First-principles data

formula & symmetry & functional & B_0 [GPa] \\
\hline
Ti2NiP5 & Pnma & DFT (r2SCAN) & 144 \\
PdAgGa4 & Fddd & DFT (r2SCAN) & 70 \\
Hf2TaZn & P4/mmm & DFT (r2SCAN) & 132 \\
TiVMo2O6 & R3 & r2SCAN+U & 194 \\
Lu7YO12 & I212121 & DFT (r2SCAN) & 161 \\
C8H12HgN2S2 & C2/c & r2SCAN+rVV10 & 16 \\
La5As4Se & Immm & r2SCAN+rVV10 & 73 \\
LaAsO4 & I41/amd & DFT (r2SCAN) & 117 \\